Q: What does r2SCAN with HSE06 band edges give for Tm on Cu's site in Cu2Ga2TeS3 [C2] (in the growth that favours it most) (remark: further charges may be stable)?
A: The formation energy for E<sub>F</sub> in the middle of the band gap is 2.41 eV.

Q: What does r2SCAN with HSE06 band edges give for interstitial oxygen in high-temperature barium germanate (in the growth limit that most favours this defect)?
A: The formation energy for E<sub>F</sub> in the middle of the band gap is 2.17 eV.

Q: What does r2SCAN meta-GGA give for the (100) surface of SrMgPdSn2 [P4/nmm] (ending in SrMgPdSn2 over SrMgPdSn2)?
A: The isotropic surface stress f (tensile positive) is 0.6 N/m.

Task: estimate the r2SCAN+rVV10 with HSE06 band edges result for Ba on Bi's site in BaBi2O4 [C2/m] (site 4i at 0.1 0 0.81) (remark: further charges may be stable).
Answer: number of unpaired spins in charge state +3 0.00, number of unpaired spins in charge state 0 1 and number of unpaired spins in charge state -1 0.00

Q: What does r2SCAN with HSE06 band edges give for an interstitial hydrogen atom in GaAlP<sub>2</sub> [I-42d, tetragonal]?
A: The zero-phonon energy for electron capture at a centre of charge 0 is 1.55 eV, the lattice reorganization energy λ (e⁻ capture, initial q = 0) is 0.79 eV, the mean phonon energy of the q → q − 1 electron-capture transition with q = 0 is 61 meV, the lower bound on the Huang–Rhys factor S for electron capture in charge state 0 is 13.1, the classical barrier for electron capture by multiphonon emission at a center of charge 0 is 0.18 eV and the free-to-bound emission peak (radiative electron capture, initial q = 0) is 0.76 eV.

Q: What does HSE06 hybrid DFT give for a bismuth vacancy in rooseveltite (bismuth arsenate)?
A: The E(-3/+1) - E<sub>VBM</sub> is 1.46 eV and the E<sub>CBM</sub> - E(-3/+1) is 3.36 eV.

Task: estimate the r2SCAN+rVV10 result for a disordered solid solution of HfS<sub>1.259</sub>Se<sub>0.741</sub> [P-3m1, trigonal].
Answer: avg. NN spacing (Hf–S) 2.54 Å and avg. NN spacing (Hf–Se) 2.67 Å

Q: What does HSE06 hybrid DFT give for interstitial sulfur in Cd<sub>4</sub>Se<sub>3</sub>S [Pmn2<sub>1</sub>, orthorhombic]?
A: The E(+1/+2) - E<sub>VBM</sub> is 0.08 eV, the E<sub>CBM</sub> - E(+1/+2) is 1.65 eV, the E(0/+1) - E<sub>VBM</sub> is 0.39 eV and the E<sub>CBM</sub> - E(0/+1) is 1.33 eV.

Q: What does r2SCAN with HSE06 band edges give for a cadmium-on-selenium antisite defect in CdBeSe<sub>2</sub> [Pna2<sub>1</sub>, orthorhombic] (on the 4a site, fractional coordinates 0.05, 0.6, 0.66)?
A: The ZPL (h⁺ capture at q = +1) is 1.58 eV, the lattice reorganization energy λ (h⁺ capture, initial q = +1) is 0.55 eV, the mean energy of the phonons coupled to hole capture by a centre of charge +1 is 36 meV, the crossing-point barrier for nonradiative multiphonon hole capture by the center in charge state +1 is 0.48 eV, the emission peak energy for radiative hole capture in charge state +1 is 1.03 eV and the emission linewidth at room temperature for hole capture by the +1 charge state is 0.43 eV.

Q: What does r2SCAN meta-GGA give for the (010) surface plane of Sr<sub>2</sub>GdSbO<sub>6</sub> [P2<sub>1</sub>/c, monoclinic] (outermost layer O, subsurface O and SrO)?
A: The surface energy per unit area is 1.3 J m⁻².

Q: What does HSE06 hybrid DFT give for MnHfSe<sub>3</sub> [Ama2, orthorhombic]?
A: The calculated monolayer energy gap is 1.70 eV.

Task: estimate the r2SCAN+U result for Y<sub>2</sub>VO<sub>5</sub> [C2/c, monoclinic].
Answer: atomic volume 14 Å^3/atom

Task: estimate the r2SCAN meta-GGA result for the (100) surface plane of NbSiP [P4/nmm, tetragonal] (outermost layer NbSiP, subsurface NbSiP).
Answer: surface energy per unit area 2.0 J m⁻²

Q: What does r2SCAN meta-GGA give for the Hf_Si + Si_Hf antisite pair in Hf<sub>3</sub>Si<sub>2</sub> [P4/mbm, tetragonal] (charge: 0)?
A: The defect formation energy E<sub>form</sub> of a closely spaced antisite pair is 5.20 eV.

Task: estimate the r2SCAN meta-GGA result for the (101) surface plane of Y<sub>14</sub>ScIn [P4/mmm, tetragonal] (outermost layer Y<sub>7</sub>Sc, subsurface Y<sub>7</sub>In).
Answer: WF 3.5 eV

Task: estimate the r2SCAN meta-GGA result for the (100) surface plane of Ag<sub>2</sub>CdSiSe<sub>2</sub>S<sub>2</sub> [C2, monoclinic] (outermost layer a half-occupied layer of Ag, subsurface Se).
Answer: surface energy per unit area 0.3 J m⁻²

Q: What does r2SCAN+rVV10 give for the (110) surface plane of Ba<sub>3</sub>AlO [Pm-3m, cubic] (outermost layer a half-occupied layer of Ba, subsurface BaAlO)?
A: The isotropic surface stress f (tensile positive) is 0.8 N/m.

Q: What does r2SCAN with HSE06 band edges give for a nitrogen vacancy in InAlN<sub>2</sub> [I-42d, tetragonal] (remark: further charges may be stable)?
A: The zero-phonon energy for electron capture at a centre of charge +2 is 1.95 eV, the lattice reorganization energy λ (e⁻ capture, initial q = +2) is 0.65 eV, the mean phonon energy of the q → q − 1 electron-capture transition with q = +2 is 40 meV, the lower bound on the Huang–Rhys factor S for electron capture in charge state +2 is 16.2, the classical barrier for electron capture by multiphonon emission at a center of charge +2 is 0.64 eV and the free-to-bound emission peak (radiative electron capture, initial q = +2) is 1.29 eV.

Task: estimate the r2SCAN with HSE06 band edges result for a substitutional barium impurity at the potassium site in KZr(HPO<sub>4</sub>)(PO<sub>4</sub>) [P2/c, monoclinic] (reduced coordinates (0, 0.02, 0.25), position 2e) (remark: further charges may be stable).
Answer: ZPL (h⁺ capture at q = 0) 4.85 eV, lattice reorganization energy λ (h⁺ capture, initial q = 0) 1.08 eV, mean energy of the phonons coupled to hole capture by a centre of charge 0 104 meV, crossing-point barrier for nonradiative multiphonon hole capture by the center in charge state 0 3.30 eV, emission peak energy for radiative hole capture in charge state 0 3.77 eV and emission linewidth at room temperature for hole capture by the 0 charge state 0.80 eV

Q: What does r2SCAN meta-GGA give for the (110) surface of YCu2O4 [C2/c] (ending in half a plane of Cu over YO)?
A: The local moment on the copper atoms nearest the surface is 0.29 Bohr magnetons.

Q: What does r2SCAN with HSE06 band edges give for a gallium vacancy in AgZn<sub>3</sub>GaS<sub>5</sub> [P1, triclinic] (on the 1a site, fractional coordinates 0.01, 0.19, 0.6) (remark: further charges may be stable)?
A: The zero-phonon energy for electron capture at a centre of charge -2 is 1.03 eV, the lattice reorganization energy λ (e⁻ capture, initial q = -2) is 0.32 eV, the mean phonon energy of the q → q − 1 electron-capture transition with q = -2 is 26 meV, the lower bound on the Huang–Rhys factor S for electron capture in charge state -2 is 12.3, the classical barrier for electron capture by multiphonon emission at a center of charge -2 is 0.39 eV and the free-to-bound emission peak (radiative electron capture, initial q = -2) is 0.71 eV.

Task: estimate the HSE06 hybrid DFT result for a complex of a substitutional fluorine impurity at the carbon site and a substitutional gallium impurity at the silicon site in 4H-silicon carbide.
Answer: metastable E(+1/+2) - E<sub>VBM</sub> 1.64 eV, metastable E<sub>CBM</sub> - E(+1/+2) 1.50 eV, metastable E(0/+1) - E<sub>VBM</sub> 1.55 eV and metastable E<sub>CBM</sub> - E(0/+1) 1.59 eV

Q: What does r2SCAN with HSE06 band edges give for a substitutional aluminum impurity at the zirconium site in Pb<sub>3</sub>ZrTi<sub>2</sub>O<sub>9</sub> [Pmm2, orthorhombic] (remark: further charges may be stable)?
A: The number of unpaired spins in charge state 0 is 1 and the number of unpaired spins in charge state -1 is 0.00.

Q: What does r2SCAN+rVV10 give for the (001) surface plane of Tl<sub>5</sub>Te<sub>2</sub>Cl [I4/mcm, tetragonal] (outermost layer a half-occupied layer of Cl, subsurface 2 Tl, from the bulk band edges)?
A: The valence band maximum below the vacuum level is 4.0 eV.

Q: What does PBE0 give for C on Si's site next to a vacancy of O in α-quartz SiO2 [P3221] (remark: some electrons of C_Si(-2) may be the host's own; the host may rearrange around C_Si(-2))?
A: The E<sub>b</sub> for C<sub>Si</sub><sup>-2</sup> + V<sub>O</sub><sup>0</sup> → (C<sub>Si</sub>–V<sub>O</sub>)<sup>-2</sup> (isolated defects minus complex) is 1.62 eV.

Task: estimate the HSE06 hybrid DFT result for Al on C's site next to P on C's site in C [Fd-3m].
Answer: E<sub>b</sub> for E<sub>F</sub> at the VBM (isolated defects minus complex) -0.77 eV, E<sub>b</sub> for E<sub>F</sub> at midgap (isolated defects minus complex) -0.60 eV, E<sub>b</sub> for E<sub>F</sub> at the CBM (isolated defects minus complex) -1.05 eV and E<sub>b</sub> for neutral defects (isolated defects minus complex) 3.34 eV

Q: What does r2SCAN+rVV10 give for the (100) surface plane of cesium silver bismuth bromide [Fm-3m, cubic] (outermost layer a half-occupied layer of Cs<sub>2</sub>Br<sub>2</sub>, subsurface AgBiBr<sub>4</sub>)?
A: The calculated E<sub>gap</sub> at the surface is 1.48 eV.

Task: estimate the r2SCAN meta-GGA result for the (110) surface plane of Sr<sub>7</sub>In<sub>3</sub>O<sub>2</sub> [Cmmm, orthorhombic] (outermost layer a half-occupied layer of Sr, subsurface SrO, Sr and In).
Answer: shift of the outer Sr atoms toward the vacuum, relative to the slab midplane -0.10 Å

Q: What does r2SCAN meta-GGA give for the (10-1) surface of CaFeO3 [P21/c] (ending in 2 O over O)?
A: The local moment on the iron atoms nearest the surface is 2.81 Bohr magnetons.

Q: What does r2SCAN meta-GGA give for the (110) surface plane of Dy<sub>2</sub>MgGe<sub>2</sub> [P4/mbm, tetragonal] (outermost layer a half-occupied layer of Mg, subsurface Dy)?
A: The shift of the outer Mg atoms toward the vacuum, relative to the slab midplane is -0.10 Å.

Q: What does r2SCAN with HSE06 band edges give for S on P's site in BaSi7P10 [P1] (site 1a at 0.54 0.17 0.91, in the growth that favours it most)?
A: The defect formation energy of the +1 charge state for E<sub>F</sub> at the valence band edge is -0.57 eV and the defect formation energy of the 0 charge state for E<sub>F</sub> at the valence band edge is 0.78 eV.

Q: What does r2SCAN meta-GGA give for a disordered solid solution of Nb<sub>0.25</sub>Ta<sub>0.75</sub>As [I4<sub>1</sub>md, tetragonal]?
A: The avg. NN spacing (Nb–As) is 2.62 Å and the avg. NN spacing (Ta–As) is 2.62 Å.